First-principles data

According to rev-vdW-DF2, the Al(CH₃)Cl₂ adsorbate on Co(0001) (remark: a bond is so stretched that an adsorbate may be little more than its pieces; some starts fell apart, so it may be short-lived) has a shortest adsorbate-to-substrate Al–Co bond distance of 2.35 Å, a shortest adsorbate-to-substrate Cl–Co bond distance of 2.33 Å, an Al–C bond distance in the adsorbate of 1.95 Å, a C–H bond distance in the adsorbate of 1.10 Å and an Al–Cl bond distance in the adsorbate of 2.29 Å.

According to rev-vdW-DF2, Al(C₂H₅)₃* on Al/Co-terminated CoAl(110) with Co* preadsorbed at 17.6 nm⁻² (0.91 nm² surface supercell) (remark: an adsorbed state may be short-lived; it may split as it lands) has a shortest adsorbate-to-substrate Al–Co bond distance of 2.44 Å, a shortest adsorbate-to-substrate C–Co bond distance of 2.11 Å, a largest Al-C bond length inside the adsorbate of 2.24 Å and a longest intra-adsorbate C-C bond length of 1.54 Å.